Y2VO5 (C2/c), Ta substituting for Y (6-fold site), 1 in 8
functional: GGA-PBEsol
net magnetic moment of the simulation cell (spin only): 6 μ_B
max. atomic spin moment ms: 1.149 μ_B

kesterite-type Cu2ZnSnS4, tungsten at the tin position, substituted fraction x = 1/4
functional: r2SCAN meta-GGA
net magnetic moment of the simulation cell (spin only): 2 μ_B

MgMnIn4S8 (R3m), P substituting for S (next to 3 In and 1 Mg), 1 in 16
functional: SCAN+rVV10
remark: not the ground state
net magnetic moment of the simulation cell (spin only): 9 μ_B
max. atomic spin moment ms: 4.264 μ_B

Cd3 Mg1 Se4 (P3m1), antimony at the selenium position (site 1 of 4), substituted fraction x = 1/16
functional: r2SCAN meta-GGA
remark: doubtful: the moment doesn't fit the electron count, so bands are partly filled on this k-mesh
net magnetic moment of the simulation cell (spin only): 0.778 μ_B
max. atomic spin moment ms: 0.251 μ_B

Mn1 O6 Sn1 Y2 (R3), lead at the yttrium position (site 2 of 2), substituted fraction x = 1/8
functional: r2SCAN meta-GGA
net magnetic moment of the simulation cell (spin only): 19 μ_B
max. atomic spin moment ms: 4.099 μ_B

Cr1 Cs2 I6 In1 (Fm-3m), neutral cesium vacancy, calculated in a cell of 40 atoms
functional: mBEEF
remark: not the ground state; doubtful: the moment doesn't fit the electron count, so bands are partly filled on this k-mesh
net magnetic moment of the simulation cell (spin only): 12 μ_B
max. atomic spin moment ms: 3.334 μ_B

rorisite (CaFCl), selenium at the chlorine position, (001)-oriented, in-plane biaxial strain of +1.2%, 1 of 8 sites doped
functional: GGA-PBEsol
net magnetic moment of the simulation cell (spin only): 1 μ_B

Ge1 I2 (R-3m), tellurium at the iodine position (site 2 of 3), 16.7% Te doping
functional: DFT-LDA
remark: doubtful
net magnetic moment of the simulation cell (spin only): 0.249 μ_B
max. atomic spin moment ms: 0.045 μ_B

TaIrZn2 (F-43m), Ni substituting for Zn (next to 4 Ir and 4 Zn), 1 in 16
functional: PBEsol+SOC
remark: doubtful
net magnetic moment of the simulation cell (spin only): 0.403 μ_B
max. atomic spin moment ms: 0.094 μ_B
magnitude of the largest atomic orbital magnetic moment: 0.011 μ_B

Ac2 Al1 O6 V1 (Fm-3m), lead at the aluminum position, substituted fraction x = 1/4
functional: r2SCAN meta-GGA
net magnetic moment of the simulation cell (spin only): 9 μ_B
max. atomic spin moment ms: 1.963 μ_B

calcium titanate-type MgAl2O4, mercury at the aluminum position, substituted fraction x = 1/12
functional: AM05
net magnetic moment of the simulation cell (spin only): 0.999 μ_B
max. atomic spin moment ms: 0.224 μ_B

Br1 Cl3 Li4 (Pm-3m), lead at the lithium position (next to 6 Cl), substituted fraction x = 1/32
functional: GGA-PBEsol
net magnetic moment of the simulation cell (spin only): 0.997 μ_B
max. atomic spin moment ms: 0.291 μ_B

Ca2 I1 K1 O6 (R3), neutral antisite calcium on the iodine sublattice, calculated in a cell of 40 atoms
functional: LAK
net magnetic moment of the simulation cell (spin only): 5 μ_B
max. atomic spin moment ms: 0.934 μ_B

Cl5 Cs2 Mo1 O1 (I4mm), sulfur at the oxygen position, substituted fraction x = 1/4
functional: r2SCAN meta-GGA
net magnetic moment of the simulation cell (spin only): 4 μ_B
max. atomic spin moment ms: 0.785 μ_B

Al5 In1 P6 (C222), neutral phosphorus vacancy (next to 4 Al), calculated in a cell of 24 atoms
functional: r2SCAN meta-GGA
net magnetic moment of the simulation cell (spin only): 1 μ_B
max. atomic spin moment ms: 0.072 μ_B

Al3 As1 Sb2 (I-4m2), neutral arsenic vacancy, calculated in a cell of 54 atoms
functional: r2SCAN+D3(BJ)
remark: doubtful
net magnetic moment of the simulation cell (spin only): 0.499 μ_B
max. atomic spin moment ms: 0.039 μ_B

Al5 As2 P2 Sb1 (Cm), tin at the aluminum position (next to 1 As and 3 P), substituted fraction x = 1/15
functional: DFT-LDA
remark: doubtful
net magnetic moment of the simulation cell (spin only): 0.246 μ_B
max. atomic spin moment ms: 0.033 μ_B

Br4 Hg1 Li2 (I-42m), neutral antisite mercury on the lithium sublattice, calculated in a cell of 35 atoms
functional: PBEsol+SOC
remark: doubtful: the moment doesn't fit the electron count, so bands are partly filled on this k-mesh
net magnetic moment of the simulation cell (spin only): 0.751 μ_B
max. atomic spin moment ms: 0.233 μ_B
magnitude of the largest atomic orbital magnetic moment: 0.002 μ_B

TeO3 (R-3c), Si substituting for Te, 1 in 8
functional: DD-RSH-CAM
net magnetic moment of the simulation cell (spin only): 2 μ_B
max. atomic spin moment ms: 0.314 μ_B

Bi2 S3 Sb2 Te3, neutral antisite bismuth on the tellurium sublattice (next to 2 Bi and 1 Sb) in a sheet, calculated in a cell of 20 atoms
functional: r2SCAN meta-GGA
remark: doubtful: the moment doesn't fit the electron count, so bands are partly filled on this k-mesh
net magnetic moment of the simulation cell (spin only): 0.557 μ_B
max. atomic spin moment ms: 0.068 μ_B

cotunnite HfO2, indium at the hafnium position, substituted fraction x = 1/8
functional: OFR2
remark: doubtful: the moment doesn't fit the electron count, so bands are partly filled on this k-mesh
net magnetic moment of the simulation cell (spin only): 0.580 μ_B
max. atomic spin moment ms: 0.059 μ_B

Ag2 Al2 Se3 Te1 (C2), cobalt at the aluminum position, 12.5% Co doping
functional: r2SCAN meta-GGA
remark: doubtful: the moment doesn't fit the electron count, so bands are partly filled on this k-mesh
net magnetic moment of the simulation cell (spin only): 3.452 μ_B
max. atomic spin moment ms: 2.371 μ_B

Al1 Se1 (P63mc), arsenic at the selenium position (site 4 of 4), substituted fraction x = 1/24
functional: rVV10
remark: doubtful
net magnetic moment of the simulation cell (spin only): 0.124 μ_B
max. atomic spin moment ms: 0.024 μ_B

NiHgF6 (R-3), neutral Ni vacancy, 32-atom cell
functional: r2SCAN-L
net magnetic moment of the simulation cell (spin only): 2 μ_B
max. atomic spin moment ms: 0.167 μ_B

γ-GaSe, iridium at the gallium position (site 2 of 2), substituted fraction x = 1/14
functional: v2-sregTM
net magnetic moment of the simulation cell (spin only): 2 μ_B
max. atomic spin moment ms: 0.998 μ_B

Al7 P5 Sb2 (Cm), lead at the aluminum position (site 1 of 7), substituted fraction x = 1/21
functional: DFT-LDA
remark: doubtful
net magnetic moment of the simulation cell (spin only): 0.347 μ_B
max. atomic spin moment ms: 0.036 μ_B

Hf3 S8 V1 (P2/m), neutral sulfur vacancy (site 2 of 4), calculated in a cell of 24 atoms
functional: HSE12
net magnetic moment of the simulation cell (spin only): 4.004 μ_B
max. atomic spin moment ms: 1.814 μ_B

K2 Li2 S1 Se1 (P4mm), nitrogen at the sulfur position, substituted fraction x = 1/4
functional: GGA-PBEsol
net magnetic moment of the simulation cell (spin only): 1 μ_B
max. atomic spin moment ms: 0.673 μ_B

ZnAlSiN3 (P1), Pb substituting for Al, 1 in 6
functional: vdW-DF2
net magnetic moment of the simulation cell (spin only): 0.997 μ_B
max. atomic spin moment ms: 0.199 μ_B

Al2 S1 Si1 (I-42d), nickel at the aluminum position, substituted fraction x = 1/32
functional: r2SCAN meta-GGA
net magnetic moment of the simulation cell (spin only): 1 μ_B
max. atomic spin moment ms: 0.757 μ_B

B1 Ga4 P5 (R3m), neutral boron vacancy, calculated in a cell of 40 atoms
functional: DFT-LDA
remark: doubtful: the moment doesn't fit the electron count, so bands are partly filled on this k-mesh
net magnetic moment of the simulation cell (spin only): 0.556 μ_B
max. atomic spin moment ms: 0.052 μ_B

Cr1 Pd14 Te1 (P4/mmm), neutral antisite tellurium on the palladium sublattice (site 3 of 5), calculated in a cell of 32 atoms
functional: HSE06 hybrid DFT
remark: doubtful
net magnetic moment of the simulation cell (spin only): 8.219 μ_B